Simulation summary

MACE-MPA-0 (machine-learned potential) gives K₃SbTe₄ [I4̄3m, No. 217] a VRH shear modulus G of 2.89 GPa, a Young's modulus (Voigt–Reuss–Hill average) of 7.94 GPa, a C11 of 19.00 GPa, a C12 of 5.87 GPa and a C44 of 1.55 GPa.